crystal	system	method	remark	result
Si-Si scission by OH⁻(aq) (Si model cluster: SiHF₂-SiH₃)	3 further explicit waters, etchant at 1 mol/L, associative path	PBE0-D3(BJ)/SMD//B3LYP-D4	this method missed its lab check	free energy of the pre-reaction complex with respect to the isolated reactants at 25 °C 35.2 kJ/mol; free energy of intermediate 1 (adduct) at 25 °C with respect to the separated reactants -52.2 kJ/mol; ΔG‡ of TS2 (Si–Si scission, 25 °C) measured from the separated reactants -7.2 kJ/mol; Gibbs free energy of the second intermediate (bond cleaved, new group on the central atom) relative to the separated reactants at 25 °C -16.9 kJ/mol; G(TS3, 2 H transfers) − ΣG(isolated reactants) at 25 °C -16.7 kJ/mol; ΔGPC relative to isolated reactants (T = 25 °C) -152.5 kJ/mol
hydrolysis by H2O(l) of the Si–N linkage in hydrogen-rich nitride or polysilazane modeled as the SiH₂(NH₂)-NHSiH₃ cluster	3 further explicit waters, in pure water, associative path	ωB97M-V/SMD//B3LYP-D4	this method missed its lab check	free energy of the pre-reaction complex with respect to the isolated reactants at 25 °C 15.5 kJ/mol; first transition-state free energy referenced to the reactants at infinite separation (silicon–oxygen bond formation, 25 °C) 82.6 kJ/mol; free energy of intermediate 1 (adduct) at 25 °C with respect to the separated reactants -12.5 kJ/mol; relative free energy of the second transition structure (H transfer) at 25 °C, with the sum of the isolated reactants set to zero 29.0 kJ/mol; ΔG of the second intermediate vs. separated reactants (adduct, 25 °C) 23.9 kJ/mol; ΔG(separated reactants → adduct IM3) at 25 °C 1.1 kJ/mol
the aqueous cleavage of the Si-N bond of Si(SiH3)(NH2)2-NHSiH3 (a cluster model of silicon-rich nitride) by HF2⁻	3 further explicit waters, etchant at 1 mol/L, associative path	r2SCAN-D4/SMD//B3LYP-D4	this method missed its lab check	free energy of the pre-reaction complex with respect to the isolated reactants at 25 °C 19.0 kJ/mol; first transition-state free energy referenced to the reactants at infinite separation (silicon–fluorine bond formation, 25 °C) 25.9 kJ/mol; free energy of intermediate 1 (adduct) at 25 °C with respect to the separated reactants -39.2 kJ/mol; ΔG(separated reactants → transition state 2) for forming the Si–F bond at 25 °C 21.2 kJ/mol; ΔG of the second intermediate vs. separated reactants (adduct, 25 °C) -8.9 kJ/mol; relative Gibbs energy of the third transition state (hydrogen transfer, 25 °C, separated reactants = 0) 8.9 kJ/mol
the aqueous cleavage of the Al-O bond of Al(OH)2(H2O)-OAl(OH)2(H2O) (a cluster model of Al2O3) by oxalic acid	3 further explicit waters, etchant at 1 mol/L, a path on which the metal first binds the new group	ωB97M-V/C-PCM//B3LYP-D4	this method missed its lab check; includes the metal's uptake of water; the metal may hold too few waters; forms with a further bridge, which can be much lower, were left out	free energy of the pre-reaction complex with respect to the isolated reactants at 25 °C 6.7 kJ/mol; ΔG(separated reactants → TS1) for Al-O formation with 2 H transfers at 25 °C 10.9 kJ/mol; relative free energy ΔG of IM1 at 25 °C (bond still intact, new ligand other than water at the metal centre, separated reactants taken as zero) -46.5 kJ/mol; second-intermediate free energy referenced to the free reactants (bond not yet broken, entering group other than water bonded to the metal, 25 °C) -118.9 kJ/mol; Gibbs free energy of TS3 (Al-O bond cleavage) relative to the separated reactants at 25 °C -33.5 kJ/mol; ΔGPC relative to isolated reactants (T = 25 °C) -63.9 kJ/mol
the aqueous cleavage of the Si-O bond of Si(OH)F2-OH by HF with H3O⁺	3 further explicit waters, etchant at 1 mol/L, its parts already together, associative path	PBE0-D3(BJ)/SMD//B3LYP-D4	this method missed its lab check	free energy of the pre-reaction complex with respect to the isolated reactants at 25 °C 26.0 kJ/mol; first transition-state free energy referenced to the reactants at infinite separation (silicon–fluorine bond formation, 25 °C) 49.9 kJ/mol; free energy of intermediate 1 (adduct) at 25 °C with respect to the separated reactants 20.6 kJ/mol; relative free energy of the second transition structure (H transfer) at 25 °C, with the sum of the isolated reactants set to zero 22.3 kJ/mol; ΔG of the second intermediate vs. separated reactants (adduct, 25 °C) 11.9 kJ/mol; Gibbs free energy of TS3 (Si-O bond cleavage) relative to the separated reactants at 25 °C 31.4 kJ/mol
breaking of the Si-O bond in a cluster model of SiO₂, Si(OH)₃-OSi(OH)₃, by H₃PO₄ with H₃O⁺ participation in the aqueous phase	3 further explicit waters, etchant at 1 mol/L, its parts already together, associative path	ωB97M-V/SMD//B3LYP-D4	this method missed its lab check	free energy of the pre-reaction complex with respect to the isolated reactants at 25 °C 21.6 kJ/mol; Gibbs energy of activation for TS1 measured from the separated reactants (Si-O formation and H transfer, 25 °C) 61.2 kJ/mol; free energy ΔG of the reaction intermediate referenced to infinitely separated reactants (adduct, 25 °C) 30.2 kJ/mol; Gibbs energy change from the separated reactants to transition state 2 (Si–O bond scission accompanied by 2 hydrogen transfers) at 25 °C 65.2 kJ/mol; ΔGPC relative to isolated reactants (T = 25 °C) 28.4 kJ/mol
the aqueous cleavage of the Al-N bond of Al(OH)2(H2O)-NHAl(OH)2(H2O) (a cluster model of AlN) by H3PO4	3 further explicit waters, etchant at 1 mol/L, a path on which the metal first binds the new group	r2SCAN-D4/SMD//B3LYP-D4	this method missed its lab check; includes the metal's uptake of water; the metal may hold too few waters; forms with a further bridge, which can be much lower, were left out	free energy of the pre-reaction complex with respect to the isolated reactants at 25 °C -28.7 kJ/mol; first transition-state free energy referenced to the reactants at infinite separation (aluminum–oxygen bond formation, 25 °C) -14.9 kJ/mol; free energy at 25 °C of the intermediate with the bond unbroken and a new non-aqua ligand on the metal centre, relative to the isolated reactants -65.8 kJ/mol; relative free energy of TS2 at 25 °C (Al-N cleavage, separated reactants taken as zero) -15.2 kJ/mol; ΔGPC relative to isolated reactants (T = 25 °C) -99.1 kJ/mol
aqueous cleavage of the Si-As bond of Si(OH)3-AsH2 (a cluster model of arsenic-doped silicon) by OH⁻	3 further explicit waters, etchant at 1 mol/L, associative path	r2SCAN-D4/SMD//B3LYP-D4	this method missed its lab check	free energy of the pre-reaction complex with respect to the isolated reactants at 25 °C -19.3 kJ/mol; Gibbs energy of activation for TS1 measured from the separated reactants (Si-O formation and H transfer, 25 °C) 39.0 kJ/mol; free energy of intermediate 1 (adduct) at 25 °C with respect to the separated reactants 4.5 kJ/mol; Gibbs free energy of the second intermediate (bond cleaved, new group on the central atom) relative to the separated reactants at 25 °C -45.2 kJ/mol; relative Gibbs energy of the third transition state (hydrogen transfer, 25 °C, separated reactants = 0) -39.8 kJ/mol; ΔGPC relative to isolated reactants (T = 25 °C) -85.2 kJ/mol
aqueous cleavage of the Si-O bond of Si(OH)2-O in the ring Si(OH)2O(SiH2O)2 (a cluster model of strained SiO2) by water	3 further explicit waters, in pure water, associative path	LC-ωPBE-D3(BJ)/SMD//B3LYP-D4	this method missed its lab check	free energy of the pre-reaction complex with respect to the isolated reactants at 25 °C 16.3 kJ/mol; first transition-state free energy referenced to the reactants at infinite separation (silicon–oxygen bond formation, 25 °C) 49.8 kJ/mol; free energy of intermediate 1 (adduct) at 25 °C with respect to the separated reactants 45.5 kJ/mol; ΔG of the second intermediate vs. separated reactants (adduct, 25 °C) 81.3 kJ/mol; ΔGPC relative to isolated reactants (T = 25 °C) 9.9 kJ/mol
the aqueous cleavage of the Si-Br bond of Si(SiH3)3-Br (a cluster model of silicon after a halogen's etch) by HF	2 further explicit waters, etchant at 1 mol/L, associative path	PBE0-D3(BJ)/SMD//B3LYP-D4	this method missed its lab check	free energy of the pre-reaction complex with respect to the isolated reactants at 25 °C 31.3 kJ/mol; Gibbs energy of activation for TS1 measured from the separated reactants (Si-F formation and H transfer, 25 °C) 37.0 kJ/mol; free energy ΔG of the reaction intermediate referenced to infinitely separated reactants (adduct, 25 °C) 21.7 kJ/mol; relative Gibbs energy of TS2 (Si-Br cleavage and H transfer, 25 °C, separated reactants = 0) 54.9 kJ/mol; ΔGPC relative to isolated reactants (T = 25 °C) 8.2 kJ/mol
aqueous Ge(OSiH₃)₂(SiH₃)-SiH₃ + HO₂⁻ reaction (oxidation at the Ge–Si bond, cluster model of SiGe under native oxide)	3 further explicit waters, etchant at 1 mol/L, multistep oxidation	r2SCAN-D4/SMD//B3LYP-D4	this method missed its lab check	free energy of the pre-reaction complex with respect to the isolated reactants at 25 °C 16.8 kJ/mol; first transition-state free energy referenced to the reactants at infinite separation (silicon–oxygen bond formation, 25 °C) 19.5 kJ/mol; relative Gibbs free energy of Int1 (bond unbroken, 25 °C, separated reactants = 0) -16.4 kJ/mol; free energy of INT2 (bond broken, no replacement group bound) with respect to the isolated reactants at 25 °C -22.5 kJ/mol; Gibbs energy of the third transition state relative to the separated reactants (Ge-O forms, O-O breaks and H transfer, 25 °C) -19.1 kJ/mol; ΔGPC relative to isolated reactants (T = 25 °C) -457.1 kJ/mol
Si(OSiH₃)₂F-OSiH₃ + NH₄⁺/F⁻ (aqueous Si–O cleavage, SiO₂ cluster model)	3 further explicit waters, etchant at 1 mol/L, its parts already together, associative path	PBE0-D3(BJ)/SMD//B3LYP-D4	this method missed its lab check	free energy of the pre-reaction complex with respect to the isolated reactants at 25 °C 20.3 kJ/mol; first transition-state free energy referenced to the reactants at infinite separation (silicon–fluorine bond formation, 25 °C) 32.8 kJ/mol; free energy of intermediate 1 (adduct) at 25 °C with respect to the separated reactants 12.2 kJ/mol; ΔG(separated reactants → transition state 2) for forming the Si–O bond at 25 °C 50.8 kJ/mol; ΔG of the second intermediate vs. separated reactants (adduct, 25 °C) 44.8 kJ/mol; G(TS3, 3 H transfers) − ΣG(isolated reactants) at 25 °C 76.0 kJ/mol
Ge-Ge bond cleavage in GeH₂(GeH₃)-GeH₃ (a cluster model of germanium) by HF₂⁻ in aqueous solution	3 further explicit waters, etchant at 1 mol/L, direct path with no adduct	ωB97M-V/C-PCM//B3LYP-D4	this method missed its lab check	free energy of the pre-reaction complex with respect to the isolated reactants at 25 °C 41.6 kJ/mol; Gibbs energy of the transition state relative to the separated reactants (Ge-F forms, Ge-Ge breaks and H transfer, 25 °C) 156.2 kJ/mol; ΔGPC relative to isolated reactants (T = 25 °C) 37.4 kJ/mol
aqueous cleavage of the Al-O bond of [C2H8AlO8]⁺ (SMILES O=C1[O][Al+:1](<-[OH2])(<-[OH2])(<-[OH2])(<-[OH2:2])[O]C1=O, between its mapped atoms) by water	3 further explicit waters, in pure water, water exchange	ωB97M-V/C-PCM//B3LYP-D4	this method missed its lab check	free energy of the pre-reaction complex with respect to the isolated reactants at 25 °C -24.5 kJ/mol; relative Gibbs free energy of the Al–O cleavage TS at 25 °C (separated reactants = 0) 12.4 kJ/mol; ΔGPC relative to isolated reactants (T = 25 °C) -30.4 kJ/mol
Si-H bond oxidation by HO₂⁻ in water (Si cluster model SiH(SiH₃)₂-H)	no further explicit waters, etchant at 1 mol/L	DLPNO-CCSD(T)/CBS//B3LYP-D4 plus ωB97M-V/SMD solvation	this method missed its lab check; with so few waters the separated reactants lie too high, so the etchant seems too reactive	free energy of the pre-reaction complex with respect to the isolated reactants at 25 °C 24.8 kJ/mol; ΔGPC relative to isolated reactants (T = 25 °C) -436.7 kJ/mol
reaction in which aqueous peracetic acid oxidizes the germanium–hydrogen bond of the GeH(SiH₃)F-H cluster model for SiGe	3 further explicit waters, etchant at 1 mol/L, multistep oxidation	ωB97M-V/SMD//B3LYP-D4	this method missed its lab check	free energy of the pre-reaction complex with respect to the isolated reactants at 25 °C 20.5 kJ/mol; free energy ΔG of the reaction intermediate referenced to infinitely separated reactants (adduct, 25 °C) 18.3 kJ/mol; ΔGPC relative to isolated reactants (T = 25 °C) -365.8 kJ/mol
Ge-O bond breaking by HF(aq) in GeO₂ modeled as a Ge(OGeH₃)(OH)₂-OGeH₃ cluster	3 further explicit waters, etchant at 1 mol/L, associative path	LC-ωPBE-D3(BJ)/SMD//B3LYP-D4	this method missed its lab check	free energy of the pre-reaction complex with respect to the isolated reactants at 25 °C 12.9 kJ/mol; ΔG(separated reactants → TS1) for Ge-F formation with 2 H transfers at 25 °C 46.0 kJ/mol; free energy of intermediate 1 (adduct) at 25 °C with respect to the separated reactants 23.5 kJ/mol; relative free energy of the second transition structure (H transfer) at 25 °C, with the sum of the isolated reactants set to zero 27.7 kJ/mol; ΔG of the second intermediate vs. separated reactants (adduct, 25 °C) 13.5 kJ/mol; Gibbs free energy of TS3 (Ge-O bond cleavage) relative to the separated reactants at 25 °C 32.7 kJ/mol
water-induced Si–Si bond scission in the Si(OH)F₂-SiH₃ cluster model of silicon in aqueous solution	3 further explicit waters, in pure water, associative path	PBE0-D3(BJ)/SMD//B3LYP-D4	this method missed its lab check	free energy of the pre-reaction complex with respect to the isolated reactants at 25 °C 8.5 kJ/mol; ΔG(separated reactants → TS1) for Si-O formation with 2 H transfers at 25 °C 48.4 kJ/mol; free energy ΔG of the reaction intermediate referenced to infinitely separated reactants (adduct, 25 °C) 31.0 kJ/mol; TS2 free energy relative to the sum of the isolated reactants (Si-Si breaking, transfer of 3 H, T = 25 °C) 90.3 kJ/mol; ΔGPC relative to isolated reactants (T = 25 °C) -91.6 kJ/mol
the aqueous oxidation of the Ge-Ge bond of GeH2(GeH3)-GeH3 (a cluster model of germanium) by H2O2 with HF	3 further explicit waters, etchant at 1 mol/L, its parts already together, one-step oxidation	ωB97M-V/C-PCM//B3LYP-D4	this method missed its lab check	free energy of the pre-reaction complex with respect to the isolated reactants at 25 °C 38.7 kJ/mol; ΔGPC relative to isolated reactants (T = 25 °C) -320.9 kJ/mol
hydrolytic cleavage of the silicon–oxygen bond of the SiO₂ model compound Si(OSiH₃)₂(OCH₃)-OSiH₃ facilitated by aqueous H₃PO₄	3 further explicit waters, etchant at 1 mol/L, associative path	LC-ωPBE-D3(BJ)/SMD//B3LYP-D4	this method missed its lab check	free energy of the pre-reaction complex with respect to the isolated reactants at 25 °C 18.3 kJ/mol; first transition-state free energy referenced to the reactants at infinite separation (silicon–oxygen bond formation, 25 °C) 69.8 kJ/mol; free energy of intermediate 1 (adduct) at 25 °C with respect to the separated reactants 65.7 kJ/mol; relative free energy of the second transition structure (H transfer) at 25 °C, with the sum of the isolated reactants set to zero 83.4 kJ/mol; ΔG of the second intermediate vs. separated reactants (adduct, 25 °C) 83.1 kJ/mol; relative Gibbs energy of the third transition state (hydrogen transfer, 25 °C, separated reactants = 0) 85.8 kJ/mol
Ga-N bond breaking by OH⁻(aq) in GaN modeled as a Ga(OH)₂(H₂O)-NHGa(OH)₂(H₂O) cluster	3 further explicit waters, etchant at 1 mol/L, hydrolysis	ωB97M-V/C-PCM//B3LYP-D4	this method missed its lab check; includes the metal's uptake of water; the metal may hold too few waters; forms with a further bridge, which can be much lower, were left out	free energy of the pre-reaction complex with respect to the isolated reactants at 25 °C -67.0 kJ/mol; relative Gibbs free energy of the Ga–N cleavage TS at 25 °C (separated reactants = 0) -7.4 kJ/mol; ΔGPC relative to isolated reactants (T = 25 °C) -75.5 kJ/mol
the aqueous cleavage of the Si-O bond of Si(OSiH3)F2-OSiH3 (a cluster model of SiO2) by HF with H3PO4	3 further explicit waters, etchant at 1 mol/L, its parts already together, associative path	ωB97M-V/SMD//B3LYP-D4	this method missed its lab check	free energy of the pre-reaction complex with respect to the isolated reactants at 25 °C 32.4 kJ/mol; first transition-state free energy referenced to the reactants at infinite separation (silicon–fluorine bond formation, 25 °C) 53.3 kJ/mol; free energy of intermediate 1 (adduct) at 25 °C with respect to the separated reactants 24.7 kJ/mol; ΔG of the second intermediate vs. separated reactants (adduct, 25 °C) 36.8 kJ/mol; Gibbs free energy of TS3 (Si-O bond cleavage) relative to the separated reactants at 25 °C 45.8 kJ/mol; ΔGPC relative to isolated reactants (T = 25 °C) 34.9 kJ/mol
aqueous oxidation of the Si-H bond of Si(NH2)3-H (a cluster model of hydrogen-rich nitride or polysilazane) by H2O2	3 further explicit waters, etchant at 1 mol/L, multistep oxidation	ωB97M-V/SMD//B3LYP-D4	this method missed its lab check	free energy of the pre-reaction complex with respect to the isolated reactants at 25 °C 15.0 kJ/mol; free energy of intermediate 1 (adduct) at 25 °C with respect to the separated reactants -13.0 kJ/mol; relative free energy of the second transition structure (H transfer) at 25 °C, with the sum of the isolated reactants set to zero 7.8 kJ/mol; ΔG of the second intermediate vs. separated reactants (adduct, 25 °C) 1.1 kJ/mol; Gibbs free energy of TS3 (Si-O bond formation) relative to the separated reactants at 25 °C 52.8 kJ/mol; ΔG(separated reactants → adduct IM3) at 25 °C 52.6 kJ/mol
the aqueous oxidation of the Si-H bond of SiHF2-H by peracetic acid	3 further explicit waters, etchant at 1 mol/L, multistep oxidation	r2SCAN-D4/SMD//B3LYP-D4	this method missed its lab check	free energy of the pre-reaction complex with respect to the isolated reactants at 25 °C 25.1 kJ/mol; Gibbs energy of activation for TS1 measured from the separated reactants (Si-O formation and H transfer, 25 °C) 18.3 kJ/mol; free energy ΔG of the reaction intermediate referenced to infinitely separated reactants (adduct, 25 °C) 16.0 kJ/mol; Gibbs free energy of TS2 (H–O formation, Si–H and O–O cleavage, H transfer) relative to the separated reactants at 25 °C 22.5 kJ/mol; ΔGPC relative to isolated reactants (T = 25 °C) -436.9 kJ/mol